We ran r²SCAN on B₄NiU [I4/mmm, no. 139] and found that its mean atoms-in-molecules (AIM) basin volume for U is 17.5 Å^3, its mean atoms-in-molecules (AIM) basin volume for Ni is 10.5 Å^3 and its mean atoms-in-molecules (AIM) basin volume for B is 8.0 Å^3. We ran r²SCAN+rVV10 on BaPaRbS₄ [I4mm, no. 107] and found that its protactinium 5f band centre (filled states only, valence band top at zero) is -1.30 eV, its occupation n_3p per S atom is 4.7 and its sulfur 3p band centre (filled states only, valence band top at zero) is -1.65 eV. We ran r²SCAN on Ca₃In₂ [P4₂/mnm, no. 136] and found that its volume per atom is 31.2 Å3/atom. When C₃Hf₂Nb₂ [C2/m, no. 12] is calculated with r²SCAN, the mean Bader effective charge Q_B of Hf is 1.83 e, the mean Bader effective charge Q_B of Nb is 1.24 e and the mean Bader effective charge Q_B of C is -2.04 e. We ran r²SCAN on AgCa₂Cu₃Sn₄ [P4̄m2, no. 115] and found that its partial DOS of Ca 3d states at E_F per eV and Ca atom is 0.28, its partial DOS of Cu 3d states at E_F per eV and Cu atom is 0.11, its partial DOS of Ag 4d states at E_F per eV and Ag atom is 0.085, its partial DOS of Sn 5s states at E_F per eV and Sn atom is 0.064 and its partial DOS of Sn 5p states at E_F per eV and Sn atom is 0.50. We ran r²SCAN on Al₄Ba₂In₃Sn [P4̄m2, no. 115] and found that its compression modulus is 48 GPa. When O₂₈Ta₅Y₁₁ [Pm, no. 6] is calculated with r²SCAN, the electron mass parallel to the b-axis is 6.0 m0, the electron effective mass m_e* at 3° from the (001) normal is 9.8 m0 and the effective mass of electrons at an angle of 3° to the crystallographic a axis is 27 m0. We ran r²SCAN+U+rVV10 on CoMn2O6 [Cmce] and found that its energy above hull (E_hull) is 126 meV atom⁻¹ and its density is 4.68 g/cm^3. When In [Fm3̄m, no. 225] is calculated with r²SCAN, the partial DOS of In 5s states at E_F per eV and In atom is 0.14 and the partial DOS of In 5p states at E_F per eV and In atom is 0.28. We ran r²SCAN+rVV10 on F₄GeZn [C2/c, no. 15] and found that its volume per atom is 13.6 Å3/atom. When Bi₂Pd₃Sr₂ [C2/m, no. 12] is calculated with r²SCAN+rVV10, the interband part of Im ε(ω) at a photon energy of 0.5 eV is 38, the interband part of Im ε(ω) at a photon energy of 0.75 eV is 29, the interband part of Im ε(ω) at a photon energy of 1 eV is 26, the interband part of Im ε(ω) at a photon energy of 1.25 eV is 20, the interband part of Im ε(ω) at a photon energy of 1.5 eV is 16 and the interband part of Im ε(ω) at a photon energy of 2 eV is 13. When AgPuS₄Sc [Imma, no. 74] is calculated with HSE, the calculated smallest valence-to-conduction band separation at the same k-point is 1.46 eV. When Mg₂Pd₉V [P4/mmm, no. 123] is calculated with r²SCAN, the elastic constant C11 is 194 GPa, the elastic constant C12 is 140 GPa, the elastic constant C13 is 134 GPa, the elastic constant C33 is 192 GPa, the elastic constant C44 is 81.7 GPa and the elastic constant C66 is 88.1 GPa. When C₁₄H₁₄Mn₂N₂O₁₆P₂ [P1̄, no. 2] is calculated with r²SCAN+rVV10, the shortest H–O distance is 1.00 Å, the shortest N–H distance is 1.07 Å, the shortest H–C distance is 1.08 Å, the shortest C–O distance is 1.24 Å, the first-neighbor distance r(C–C) is 1.38 Å and the shortest P–O distance is 1.52 Å. We ran r²SCAN+SOC on Cs₂S₂SiTe [C2/m, no. 12] and found that its spin-splitting energy ΔE (VB) is 0.00 meV, its linear-in-k valence-band spin-splitting parameter is 0.00 eV Å, its conduction-band spin splitting is 0.00 meV and its spin-splitting coefficient α for conduction electrons is 0.00 eV Å. We ran r²SCAN on Bi₂InPd₅ [I4/mmm, no. 139] and found that its C_abs/V of a small sphere in water (400–700 nm) is 16 μm²/μm³ and its C_abs/V of a small sphere in water (700–1350 nm) is 4.6 μm²/μm³. We ran r²SCAN on Al₃Au₅Zn₂ [P1̄, no. 2] and found that its N(E_F) is 0.27 per eV per atom. We ran r²SCAN+rVV10 on the 121Sb Mössbauer effect in PaSb₂ [P4/nmm, no. 129] and found that its average isomer shift relative to InSb is 0.19 mm/s. When NaTiSi2O6 [P-1] is calculated with r²SCAN+U, the avg. spin mag. moment per Ti (own + induced) is 1 μ_B. We ran r²SCAN on Ir₄La₂P₃Zn [P4̄m2, no. 115] and found that its mean atoms-in-molecules (AIM) basin volume for La is 19.0 Å^3, its mean atoms-in-molecules (AIM) basin volume for Ir is 19.5 Å^3, its mean atoms-in-molecules (AIM) basin volume for Zn is 11.5 Å^3 and its mean atoms-in-molecules (AIM) basin volume for P is 14.8 Å^3. We ran r²SCAN+U on NiO₈Ru₂Tl [C2/m, no. 12] and found that its magnitude of the Ni spin magnetic moment with spin-orbit coupling is 1.58 μ_B, its magnitude of the Ru spin magnetic moment with spin-orbit coupling is 0.55 μ_B and its net spin moment with SOC is 0.99 μB per formula unit. When CuScSn [F4̄3m, no. 216] is calculated with HSE, the calculated E_g (with SOC) is 0.00 eV. When Mg₂S₈Sc₃Ti [R3̄m, no. 166] is calculated with r²SCAN, the volume per atom is 21.2 Å3/atom. We ran r²SCAN on AgAuLa [Immm, no. 71] and found that its interband part of Im ε(ω) at a photon energy of 0.5 eV is 50, its interband part of Im ε(ω) at a photon energy of 0.75 eV is 44, its interband part of Im ε(ω) at a photon energy of 1 eV is 39, its interband part of Im ε(ω) at a photon energy of 1.25 eV is 34, its interband part of Im ε(ω) at a photon energy of 1.5 eV is 21 and its interband part of Im ε(ω) at a photon energy of 2 eV is 7.5.